Calculated properties

C on O's site with added H near the interface of amorphous Al2O3 on β-Ga2O3(-201), interface 1, 0.8 Å deep in β-Ga2O3 by DFT-HSE06 (remark: one site in one model; the passivant doesn't stay bonded at the defect) → net spin moment (charge state +5) 0.00 μB
fluorinated monoclinic HfO2(-111), with 18.3 F per nm², Cl atom (bonded to Ta; Cl-Ta 2.26 Å; one of 2 alike) of intact adsorbed TaCl5, coverage 0.76 per nm² by PBEsol ΔSCF on r2SCAN+rVV10 geometries (remark: not checked against measurements; the surface is metastable, as it has a lower form; partly dissociated, with a bond stretched by over 18%; a bond of the surface opens) → core-level Cl 2p3/2 binding-energy shift (relative to Cl bonded to Ta in gaseous TaCl5, a mean over 5 such atoms) 0.43 eV
substitutional In on the Si sublattice with added H, close to the interface of SiO2 on Si(001) (model 3), at a depth of 3.4 Å in the Si from interface 1 by DFT-HSE06 (remark: one site in one model; the passivant doesn't stay bonded at the defect; its rebonding leaves an atom further out short of a bond; its depth differs with its charge; not checked against measurements) → binding energy (positive if bound) relative to a free H atom (charge -1 before and after) 0.83 eV
gaseous POF3, name: phosphoryl fluoride by binary-encounter-Bethe (BEB) theory on G0W0 levels//ωB97X-D3(BJ) (remark: not checked against measurements) → total electron-impact ionization cross section at 200 eV 6.35 Å², total electron-impact ionization cross section at 500 eV 4.19 Å², total electron-impact ionization cross section at 1000 eV 2.67 Å²
ordered In0.5Al0.5P in No. 115, point defect Sn_In, chemical potentials referenced to the elemental phases by r2SCAN with HSE06 band edges (remark: not checked against measurements) → formation energy with Fermi level in mid gap 0.79 eV, most stable charge with Fermi level in mid gap 1 e
boron nitride in No. 216, interstitial Au (Au_i) diffusion, path: the lowest for long-range travel, charge -1 by DFT-r2SCAN (remark: a rival form or path lies close; not checked against measurements) → migration barrier at a hydrostatic volume change of -1.5% 5.624 eV, migration barrier at a hydrostatic volume change of +1.5% 5.420 eV, migration barrier at -2% biaxial strain in the (001) plane in the most favourable orientation 6.067 eV, migration barrier at +2% biaxial strain in the (001) plane in the most favourable orientation 5.367 eV, migration barrier at -1% strain under uniaxial stress along [110] in the most favourable orientation 5.659 eV, migration barrier at +1% strain under uniaxial stress along [110] in the most favourable orientation 5.452 eV
HfSSe (Se-Hf-S upward) on SnS2, AbC CaB stacked heterobilayer, bottom-up stacking notation, uppercase anions, strained into a commensurate 1×1 cell by optB86b-vdW (remark: not checked against measurements; sensitive to the choice of valence shells) → energy relative to AbC AbC stacking 84.84 meV per unit cell, interlayer spacing between the facing atomic planes 3.651 Å
adsorbate-free W(110), surface W atom (bonded to H and 10 W, and to C of the adsorbate; level with the adsorbate-free surface's top heavy atom) beside intact adsorbed butanal, areal coverage of 0.88 per square nanometer by PBEsol ΔSCF on r2SCAN+rVV10 geometries (remark: its lab check passed, but had no case like this) → core-level W 4f7/2 binding energy (from the Fermi level, calibrated to one measured line) 31.23 eV, core-level W 4f7/2 binding-energy shift (relative to the substrate's own line) -0.17 eV
(-111) surface of monoclinic ZrO2, hydroxylated with 4.5 bridging OH per nm², reaction O-H* + Zr(OMe)4 → O-Zr(OMe)3* + MeOH (first ligand exchange), simulation box cross-sectional area: 1.33 nm2 by r2SCAN+rVV10 → highest occupied level of the slab (after the step, with any gaseous product gone, relative to vacuum) -6.11 eV, lowest unoccupied level of the slab (after the step, with any gaseous product gone, relative to vacuum) -1.67 eV, change in the cell's outward dipole (after the step, with any gaseous product gone, from the surface before the step) 0.31 e Å
C dangling bond (backed by three Si) with added OH near the interface of Al2O3 on 4H-SiC(0001), 1.1 Å from the Al2O3/4H-SiC(000-1) C-face interface (interface 2), on the 4H-SiC side by DFT-HSE06 (remark: one site in one model; the site was built around H, so may be tight; a lower structure may be missing; the passivant also bonds to other atoms; its depth differs with its charge; not checked against measurements) → passivation reaction energy (negative if exothermic) exchanging atoms with O2 molecules and H2 molecules (Fermi level at mid-gap of 4H-SiC) -2.05 eV, passivation reaction energy (negative if exothermic) from H2O, releasing 1/2 H2 (Fermi level at mid-gap of 4H-SiC) 0.56 eV
zinc-blende GeSi in F-43m, Na on Si's site, ordered model, neutral, 1 unpaired electron by DFT-HSE06 (remark: rough, as its spin state depends on the k-points) → distance from Na to Ge (the nearest Ge among the neighbors of Na and of its starting site) 2.67 Å, distance from Na to Ge (the 2nd to 4th nearest Ge among the neighbors of Na and of its starting site) 2.75 Å
wurtzite-type GaN with strontium substituted on 8.33% and hafnium on 8.33% of the cation sites, stress-free, Ga40Sr4Hf4N48 SQS supercell, one configuration, monodomain by DFT-PBEsol (remark: not checked against measurements) → piezoelectric constant e33 0.91 C/m², piezoelectric constant e31 -0.43 C/m², piezoelectric constant e15 -0.32 C/m², piezoelectric constant e31,f of a clamped film -0.75 C/m²
titanium trialuminide in No. 139, vacancy-mediated migration of Mn, from substitutional Mn on the Al sublattice plus an Al vacancy, the most stable pair having Mn on an Ti site by optB86b-vdW on r2SCAN geometries → magnetic moment of Mn (in the lowest state) 2.36 μB
amorphous InGaZnO4 with 6.9 OH per nm², C atom (in a molecule with no bond to the surface; bonded to H, 2 C and Ru; one of 10 alike) of intact adsorbed RuCp2, coverage 0.86 per nm² by r2SCAN on r2SCAN+rVV10 geometries (remark: one small patch, and a learned potential made the glass; the surface is metastable, as it has a lower form) → Bader charge of C (ground state) -0.15 e, Bader charge of C (with the core hole, counting its charge) -1.18 e, adsorbate's gain of Bader electrons with the core hole (which overstates the charge transfer) 0.07, range of the initial-state C 1s shifts over the like atoms (highest less lowest) 0.35 eV
zinc-blende InSb in F-43m, Rh on In's site, in the growth that favours it most, with chemical potentials relative to the elements of -1.05 eV for Rh and -0.17 eV for In by r2SCAN+rVV10 with HSE06 band edges (remark: an unsure finite-size correction; the defect may not keep this charge in a larger cell; not checked against measurements) → formation energy with Fermi level at valence band top (charge +1) 2.80 eV
SiH2I2* ⟶ SiH2I* + I* on a 5.1 nm⁻² F-precovered, Si-terminated PtSi(011) surface (b < a < c), slab area 1.58 × 10⁻¹⁴ cm² per cell by harmonic transition-state theory on rev-vdW-DF2 (remark: this method missed its lab check on clean surfaces' barriers; the barrier may be too high, as the path starts above the reactants' lowest state; the surface itself rearranges; the layer rearranges into a higher form than its reference, and a lower one may exist) → log10 of the backward rate constant in s⁻¹ (300 °C, per site at unit coverages) 3.9, log10 of the reaction probability per collision from the gas (300 °C, if the layer doesn't block it) -9.8
reaction Ni(dmap)2* → Ni(CH3N(CH3)CH2C(CH3)O)(dmap)* + H* on Al/Ni-terminated NiAl(110) precovered with 11.0 H per nm², 1.64 nm² cell, dmap: 1-dimethylamino-2-propoxide by harmonic transition-state theory on RPBE//rev-vdW-DF2 (remark: the saddle has no imaginary mode on a rigid slab; may be too fast, as any rise to the separated fragments isn't counted) → log10 of the forward rate constant in s⁻¹ (200 °C) -8.3, log10 of the forward rate constant in s⁻¹ (300 °C) -4.8, log10 of the forward rate constant in s⁻¹ (400 °C) -2.3
gaseous GaMe2(hmds), name: (bis(trimethylsilyl)amido)dimethylgallium by ωB97M-V//ωB97X-D3(BJ) → N 2p share of the orbital emptied by vertical ionization 62 %, C 2p share of the orbital emptied by vertical ionization 27 %, C 2s share of the orbital emptied by vertical ionization 4 %, root-mean-square radius of the orbital emptied by vertical ionization 2.1 Å
the reaction AlH(CH3)2* → Al(CH3)2* + H* on Al/Ru-terminated RuAl(110) by harmonic transition-state theory on r2SCAN+rVV10//rev-vdW-DF2 (remark: the same calculation in rev-vdW-DF2 missed its lab check on barriers; it probably has a faster way to split; the slab's lower magnetic state isn't used) → log10 of the forward rate constant in s⁻¹ (200 °C) 10.6, log10 of the forward rate constant in s⁻¹ (300 °C) 11.3, log10 of the forward rate constant in s⁻¹ (400 °C) 11.8, log10 of the backward rate constant in s⁻¹ (300 °C, per site at unit coverages) 9.9, log10 of the reaction probability per collision from the gas (300 °C) 0.0
amorphous In-Ga-Zn oxide (In:Ga:Zn = 3:1:2), O atom (bonded to 2 In and 1 Zn; to 3 In and 1 Zn without the defect; 2.73 Å from the defect) at an O vacancy with one H 4.4 Å away (charge -1; as H on metal; the missing O was bonded to 3 In; the metals nearest to the vacant site are In at 1.5 Å, In at 2.2 Å, Ga at 2.5 Å, In at 2.7 Å and In at 3.5 Å) by HSE06 on r2SCAN geometries (remark: such values missed their lab check; a learned potential made the glass; it may ionize in a larger cell; metals trap two of the electrons, and in HSE06 such forms are almost never as stable as charge +1; includes a lasting rearrangement of the glass) → quadrupole coupling C_Q of ¹⁷O 1.59 MHz
zinc-blende cadmium telluride in No. 216, As_Te–P_Te, charge state +2 by DFT-r2SCAN (remark: such values missed their lab check, which had only other elements) → initial-state Te 3d binding-energy shift from the perfect crystal (one atom 4.2 Å from the defect's centre) 0.13 eV, initial-state Te 3d binding-energy shift from the perfect crystal (one atom 4.4 Å from the defect's centre) 0.52 eV, initial-state Cd 3d binding-energy shift from the perfect crystal (one atom 4.8 Å from the defect's centre) 0.31 eV, initial-state Te 3d binding-energy shift from the perfect crystal (one atom 5.0 Å from the defect's centre) 0.45 eV, initial-state Te 3d binding-energy shift from the perfect crystal (one atom 5.3 Å from the defect's centre) 0.52 eV, initial-state Te 3d binding-energy shift from the perfect crystal (one atom 5.7 Å from the defect's centre, the lower in value of 2 sorts there) 0.33 eV
outward hopping of B atoms at the stepped (10-15) facet of Ru, 1.0 B atoms/nm², from the lowest-energy site at a depth of 2.15–4.3 Å to the lowest-energy site within 2.15 Å below the surface by RPBE on rescaled rev-vdW-DF2 geometries (remark: not checked against measurements; not the effective barrier, as the route passes a lower minimum that would trap the atom) → energy of the saddle point relative to the starting site (without zero-point energy) 1.53 eV
α-cristobalite SiO2(101) slab bearing 4.9 single silanols (≡Si-OH) per square nanometer of surface, band of the O-H stretch of hydrogen-bonded OH bonded to Si (one mode per cell) at the reacting site before the step O-HfCl3* + NH3 → O-HfCl2(NH2)* + HCl (earlier: HfCl4 binds at O-H and loses Cl as HCl), computational cell 1.6 nm² in area by rev-vdW-DF2 (remark: not checked against measurements) → infrared intensity (per cell, field normal to the surface) 120 km/mol
α-quartz germanium dioxide, point defect Sc_Ge, best-case growth conditions for incorporation, μ_Sc = -8.32 eV and μ_Ge = -3.08 eV with the elemental standard states as zero by r2SCAN with HSE06 band edges + a polaron self-interaction correction (remark: not checked against measurements) → formation energy with Fermi level at valence band top (charge 0) 3.16 eV
a free-standing (001) film of 6 cation layers cut from monoclinic (P21/c) Hf0.5Zr0.5O2, Hf and Zr in alternate planes, 2×1 cell, bare, doped with 1 N for O and 1 F for O per 53 Å² cell, dopants in the middle layers by LDA on r2SCAN+rVV10 geometries (remark: not checked against measurements; its sign can depend on which middle layer the dopants took) → change on doping in the vacuum-level step (face with the higher vacuum level before doping minus face with the lower vacuum level before doping) 0.38 eV
attack of two HF on the Si–O bond of Si(OH)3-OB(OH)2 (borosilicate glass cluster model) in water, microsolvated by 3 additional H2O, c(preassociated etchant) = 1 mol/L, competing associative path, not the lowest path found by ωB97M-V/C-PCM//B3LYP-D4 (remark: this method missed its lab check) → Gibbs energy barrier at 25 °C (largest rise from the reactants or any minimum reached first) 71.9 kJ/mol
amorphous In2O3, reaction In-O + NH3 → In-NH2 + H-O of one molecule with one In-O bond, at one 2.15 Å bond picked for a low product, with the attacked In bonded to 6 O, and the leaving O to 4 In at angles of 95°, 103° and 124° to the bond, before the molecule comes by r2SCAN+rVV10 (remark: a learned potential made the glass) → Bader charge of the attacked In 1.93 e, Bader charge of the leaving O -1.26 e
silicon carbide in No. 186, substitutional V on the Si site at the C core of the basal 90° Shockley partial dislocation, 4H polytype, Burgers vector 1/3⟨1-100⟩, line along ⟨11-20⟩, glide plane (0001), core structure: glide set, with the single-period reconstruction, one defect per 12.3 Å of line by DFT-r2SCAN (remark: this method missed its lab check in Si) → binding energy to the dislocation (positive if they attract, charge 0) 1.23 eV, binding energy to the dislocation (positive if they attract, charge +1) 1.15 eV, binding energy to the dislocation (positive if they attract, charge -1) 1.14 eV
titanium-doped 4H-SiC (P6_3mc) with [Ti_Si] = 7.6×10²⁰ cm⁻³ (1.56% of that sublattice), neutral dopants periodically arranged on quasi-cubic sites (4 C neighbors, symmetry 3m), undoped lattice constants from r2SCAN, SOC omitted by HSE06 on r2SCAN geometries (remark: this method missed its lab check; another form is close in energy, and other methods may prefer it) → calculated change in the band gap on doping (between the host-like band edges) -0.002 eV
As2Se3 in C2/m, Pb on As's site, on the 4i site with 3 Se neighbours at a mean 2.47 Å by r2SCAN+rVV10 → Bader charge of the Pb atom (defect charge -1) 0.89 e
the reaction SiH3CH3* → CH3* + SiH3* on Si-terminated TaSi2(10-12) precovered with 3.9 N(CH3)2 per nm², 1.53 nm² cell by r2SCAN+rVV10//rev-vdW-DF2 (remark: the same calculation in rev-vdW-DF2 missed its lab check on clean surfaces' barriers; the surface itself rearranges; the layer rearranges into a higher form than its reference, and a lower one may exist; only an estimate, as no saddle converged) → reverse activation barrier from the separately adsorbed products 2.39 eV
ferromagnetic Ni(111) with one Ni atom at a depth of 4.0 Å replaced by H, H sitting off-center within the vacancy, E_f of the vacancy included by r2SCAN+rVV10 on rescaled rev-vdW-DF2 geometries (remark: the same calculation in rev-vdW-DF2 missed its lab check on pure metals) → substitution energy (H taken from gaseous ½ H2, Ni returned to ferromagnetic solid Ni) 1.48 eV